Calculated properties

Task: estimate the r2SCAN ΔSCF result for a nearest-neighbor F_O–Si_Zr pair in monoclinic ZrO₂ (charge -1, on the O site with 4 Zr at 2.15 to 2.27 Å, atom: Zr with 6 O at 2.01 to 2.22 Å and 1 F at 2.21 Å, 2.2 Å from the defect) (remark: such values missed their lab check, which had only other elements).
Answer: initial-state component of the zirconium 3d XPS chemical shift, referenced to the defect-free host -0.13 eV

Q: What does r²SCAN give for an In atom (bonded to 6 O; 3.79 Å from the defect) at interstitial H (charge -1; as H on metal; nearest metals Zn at 1.7 Å, In at 1.8 Å, Ga at 2.8 Å, In at 3.3 Å and In at 3.4 Å) in amorphous 4:1:1 indium-gallium-zinc oxide (remark: not checked against measurements; a learned potential made the glass; usually not the lowest form at this charge; without the cell's charged background, about 0.2 eV higher per unit of positive charge; with the core hole its sign may differ)?
A: The initial-state chemical shift of the In 1s binding energy from its mean in the defect-free film is -0.05 eV and the initial-state chemical shift of the In 1s XPS binding energy from the same atom's defect-free value is 0.00 eV.

Q: What does HSE06 (partly with r2SCAN force constants) + T-matrix and Boltzmann transport give for Bi on In's site in bixbyite In2O3 (Ia-3) (C2-symmetric In site, charge +2, no free-carrier scattering, 1e20 defects/cm³) (remark: the same calculation in r2SCAN missed its lab check on dopants that give free carriers)?
A: The mode-averaged phonon scattering rate at 0.5 THz due solely to defect-induced mass disorder is 0.010 ns⁻¹, the mode-averaged phonon scattering rate at 1 THz due solely to defect-induced mass disorder is 0.18 ns⁻¹, the mode-averaged phonon scattering rate at 1.5 THz due solely to defect-induced mass disorder is 1.2 ns⁻¹, the mode-averaged phonon scattering rate at 2 THz due solely to defect-induced mass disorder is 5.9 ns⁻¹, the mode-averaged phonon scattering rate at 3 THz due solely to defect-induced mass disorder is 35 ns⁻¹ and the mode-averaged phonon scattering rate at 4 THz due solely to defect-induced mass disorder is 32 ns⁻¹.

Task: estimate the RPBE//rev-vdW-DF2 result for the reaction MoF₅* + Al* → MoF₄* + AlF* on Mo(110) precovered with 14.3 Al per nm² (1.12 nm² cell) (remark: the clean surface's value is doubtful).
Answer: ΔE_a,app (covered − clean), with gas-phase reference states 0.85 eV

Task: estimate the PBEsol result for the band of the Si-O stretch of O bonded to Si and Zr (one mode per cell) at the reacting site before the step Zr-O-H* + HfCl4 → Zr-O-HfCl3* + HCl (earlier: ZrCl4 binds at O-H and loses Cl as HCl, then H2O replaces the grafted group's Cl with OH, releasing HCl (three times)) on OH-terminated α-cristobalite SiO₂(101) with 4.9 single Si-OH groups per nm² (1.6 nm² cell).
Answer: bond length averaged over the stretching bonds 1.621 angstrom

Q: What does PW6B95-D3(BJ)//ωB97X-D3(BJ) (ωB97X-V for some structures) give for the oxidative addition MoI₄(g) + Si₂H₆(g) → Mo(SiH₃)₂I₄(g) (remark: the same calculation in ωB97M-V missed its lab check on activation energies; DFT didn't confirm the whole path; spin-contaminated)?
A: The singlet TS enthalpy at 298 K with respect to the isolated reactants (step 1 of 2) is 6.0 kJ/mol.

Q: What does r2SCAN ΔSCF on HSE06 geometries give for an O atom (bonded to 1 Si at 1.57 Å and 1 Al at 1.90 Å with an angle of 151°; bonded to the added Si; 0.4 Å into the amorphous Al2O3 from the interface) at a Ga dangling bond (backed by two As and one O) with Si in place of the Ga (charge +2; 0.9 Å into the In0.5Ga0.5As from the interface) in a stack of Al₂O₃ on the cation-terminated (001) face of In₀.₅Ga₀.₅As (remark: atoms' shifts narrowly missed their lab check; one small model of the interface; the alloy is an ordered stand-in; includes a wider rearrangement of the stack; the defect has rebonded away from its first site)?
A: The O 1s core-level shift (CLS) referenced to the same atom in the defect-free cell is 1.14 eV.

Task: estimate the RPBE//rev-vdW-DF2 result for Ru(tmm)(CO)3 adsorbed on Al/Ru-terminated RuAl(110) (tmm: trimethylenemethane) (remark: the same calculation in rev-vdW-DF2 missed its lab check on binding energies; a pose with a barely broken bond is lower; some starts fell apart, so it may be short-lived).
Answer: ΔG of adsorption at 200 °C and a pressure of 10 Pa, harmonic adsorbate model 0.53 eV, ΔG of adsorption at 300 °C and a pressure of 10 Pa, harmonic adsorbate model 0.84 eV and ΔG of adsorption at 400 °C and a pressure of 10 Pa, harmonic adsorbate model 1.15 eV

Task: estimate the PBE0-D3(BJ)/SMD//B3LYP-D4 with 12 explicit outer waters result for the reaction of [Ir(H₂O)₆]³⁺ with C₂H₂N₃⁻ in water to give [Ir(C₂H₃N₃)(OH)(H₂O)₄]²⁺ and H₂O (ligand, in any protonation state: 1,2,4-triazole) (remark: the same calculation in ωB97M-V/SMD missed its lab check; the method's mean absolute error on like measurements is 3.3 log units).
Answer: log₁₀ K_bind (25 °C) 19.7

Q: What does binary-encounter-Bethe (BEB) theory on G0W0 levels//ωB97X-D3(BJ) give for gaseous IrH(PF3)3 (name: hydridotris(trifluorophosphine)iridium) (remark: not checked against measurements)?
A: The total ionization cross section at an incident electron energy of 10 eV is 0.242 Å², the total ionization cross section at an incident electron energy of 12 eV is 1.09 Å², the total ionization cross section at an incident electron energy of 15 eV is 2.68 Å², the total ionization cross section at an incident electron energy of 20 eV is 6.10 Å², the total ionization cross section at an incident electron energy of 30 eV is 13.4 Å² and the total ionization cross section at an incident electron energy of 50 eV is 20.8 Å².

Task: estimate the rev-vdW-DF2//r2SCAN+rVV10 result for the reaction O-SiH2(NEt2)* + H2O → O-SiH2(OH)* + HNEt2 (co-reactant's ligand exchange; following O-H* + SiH2(NEt2)2 → O-SiH2(NEt2)* + HNEt2; the grafted Si is bonded to one O of the surface) on hydroxylated monoclinic HfO2(-111), with 2.3 terminal OH and 2.3 bridging OH per nm² (1.31 nm² cell) (remark: r2SCAN+rVV10 missed its lab check on barriers; a higher saddle may lie on the way; the barrier may be largely the molecule's release from another site).
Answer: barrier height referenced to the adsorbed state 0.67 eV, transition-state energy relative to the separated reactants -0.45 eV, E_b,rev from an intermediate state 0.41 eV and effective energy barrier including the desorption step (largest climb from any state to any later state) 0.67 eV

Task: estimate the PW6B95-D3(BJ)//ωB97X-D3(BJ) result for the gas-phase protolysis SiCl(CH3)3 + PH3 → CH3Si(CH3)2PH2 + HCl.
Answer: H(products) − H(reactants) at 298 K 92.2 kJ/mol

Task: estimate the r²SCAN result for the polar Pca2₁ phase of ZrO₂ with 12.5 cat.% Sc and compensating vacancies on 3.12% of O sites ((001) film at 0% biaxial strain, one quasi-random Zr28Sc4O62 cell) (remark: not checked against measurements).
Answer: mean static k value at fixed strain 29.6, out-of-plane static dielectric constant at fixed strain 39.7, average high-frequency dielectric constant ε_∞ 4.92, ε_aa(0) at fixed strain, a being the long axis 21.6, b-axis static k value at fixed strain 27.6 and static dielectric tensor component ε_33 at fixed strain, with 3 along the polar axis c 39.7

Q: What does PW6B95-D3(BJ)//ωB97X-D3(BJ) give for the gas-phase adduct of Zr(NH₂)₃Cl with NH₃ preceding protonolysis to Zr(NH₂)₄ and HCl (singlet) (remark: not checked against measurements)?
A: The enthalpy change from the free reactants at 298 K is -54.9 kJ/mol.

Q: What does r2SCAN+rVV10 give for a Hf atom (in Cl3Hf; bonded to 3 Cl, and to 2 F of the surface) of reacted HfCl4 (split into Cl3Hf (on F) and Cl (on Al)) on Al₂O₃(11̄02) (α phase), fluorinated, with 8.2/nm² terminal and 8.2/nm² bridging F (coverage 0.82 per nm²) (remark: the surface is metastable, as it has a lower form; other products may be lower)?
A: The minimum bond distance r_min(Hf–Cl) is 2.28 angstrom, the longest Hf–Cl bond length is 2.30 angstrom, the distance from Hf to the nearest surface F atom is 2.12 angstrom, the maximum Hf–F bond distance to the substrate is 2.19 angstrom and the z − z(top heavy atom of the adsorbate-free surface) is 1.7 angstrom.

Task: estimate the RPBE ΔSCF on r2SCAN+rVV10 geometries result for a Cl atom (bonded to W, and to Ni of the surface) of intact adsorbed WCl6 on clean NiAl(110) slab (coverage 1.08 per nm²) (remark: not checked against measurements; partly dissociated, with a bond stretched by over 18%; may be in another magnetic state; at best metastable, as a reacted form is lower).
Answer: ΔBE(Cl 2p3/2) vs. Cl bonded to W in WCl₆(g) (adsorbate-free surface work function Φ added) -2.06 eV